Compound & System & Functional & Remark & Result \\
\hline
amorphous In-Ga-Zn oxide (In:Ga:Zn = 10:1:1) & O atom (bonded to 4 In; 3.34 Å from the defect) at an O vacancy (charge 0; the missing O was bonded to 2 In and 1 Ga; nearest metals Ga at 1.5 Å, In at 1.6 Å, In at 2.3 Å, In at 3.2 Å and In at 3.5 Å) & LAK on r2SCAN geometries & such values missed their lab check; a learned potential made the glass & oxygen-17 quadrupolar coupling C_Q 0.80 MHz \\
Al(N(CH3)2)F on the Al-terminated Ni2Al3(10-11) surface & - & RPBE//rev-vdW-DF2 & the same calculation in rev-vdW-DF2 missed its lab check & E_f [Al(s)/CH4(g)/NH3(g)/HF(g)/H2(g) references] -0.19 eV \\
the reaction Mo(PhEt)2* + O* → Mo(cyclo[C(CHCH3)CHCHCHCHCH])(PhEt)* + OH* on Mo(111) & PhEt: ethylbenzene & optB88-vdW//rev-vdW-DF2 & this method puts whole depositions too far uphill; an adsorbate's ring lies on the surface, and has nearly left its metal & reaction energy for separately adsorbed reactants and products -2.51 eV \\
vertical heterostructure of one HfSe2 monolayer on one polar α-In2Se3-type Al2Se3 monolayer & 1×1 on 1×1 unit cells, mismatch taken up by the polar layer, its dipole directed away from HfSe2, which is on the side with sixfold coordination & rev-vdW-DF2 & not checked against measurements & valence band edge referenced to the upper vacuum level -5.682 eV; conduction band edge with respect to the vacuum level above the slab -5.217 eV \\